DFT results

formula  symmetry  system  method  remark  result
trigonal O6 Ru1 Sr1 Te1  P312  -  SCAN  -  net magnetization 0.22 Bohr magnetons per atom
tetragonal Fe1 Mn3 Ti4  I4/mmm  uniaxial strain ∥ [001]: -1.6%  SevenNet-0 (machine-learned potential)  -  volume 13.1 Å3/atom
orthorhombic Ag1 Au2 Pb1  Cmc2₁  -  HSE06  -  volume 21.0 Å3/atom
orthorhombic C2 Mo1 V2  Cmc2₁  -  r²SCAN  -  volume 10.3 Å3/atom
orthorhombic Au2 Ge1 Se4 Zn1  Pmn2₁  -  PBEsol  doubtful: the gap is so narrow that the bands may be inverted  electron effective mass 0.21 mₑ
trigonal Co5 Ni4 Rh1  P3m1  -  SevenNet-0 (machine-learned potential)  -  volume 11.5 Å3/atom
Mn9Cd3CN2  P-3m1  -  HSE06  -  computed band gap Eg 0.00 eV
CdI2-type hafnium(IV) telluride  -  applied [11-20]–[0001] shear of +1.2%  SCAN+rVV10  -  N(E) within ~0.2 eV of EF 0.201 states/eV per atom; Fermi-surface average of vF 3.904 10⁵ m/s